Compound	Method	Remark	Result
tetragonal TiAl3 (001) grown on tetragonal SnO (001)	r²SCAN+rVV10	this method failed a lab check: work of separation	work of separation 1.63 J/m²
Pnma Sb2Se3(100) on F-43m HoAuSn(110)	r²SCAN+rVV10 with HSE06 band edges	4f levels left out	valence offset (film less substrate) -1.10 eV; conduction offset (film less substrate) 0.202 eV
tetragonal CuAl2 (101) grown on hexagonal WC (10-11)	r²SCAN+rVV10	-	work of separation 3.47 J/m²; shortest distance across 2.06 Å; contact potential 0.462 eV
cubic VN (100) on TiO2 (110) (P4_2/mnm)	r²SCAN+rVV10 with HSE06 band edges	this method failed a lab check: a barrier's change between two metals on one substrate	electron barrier 0.437 eV; hole barrier 2.94 eV
In0.6875Al0.3125As0.875Sb0.125/In0.9375Al0.0625As on In0.9375Al0.0625As(001)	HSE06 + spin-orbit coupling	-	electron barrier from the first layer into the second -0.293 eV; hole barrier from the first layer into the second 0.0573 eV; computed first layer's gap 0.668 eV; computed second layer's gap 0.433 eV
SnS on PbFI	r²SCAN+rVV10 with HSE06 band edges	-	electron barrier from the lower sheet into the upper 1.26 eV
R-3m RbLaS2(0001) on P-3m1 MgCl2(0001)	r²SCAN+rVV10 with HSE06 band edges	-	valence offset (film less substrate) 6.25 eV; conduction offset (film less substrate) 2.67 eV
YOBr on SnSe2	r²SCAN+rVV10	-	binding energy 11.0 meV/Å²; spacing 3.56 Å; interface dipole -0.0655 eV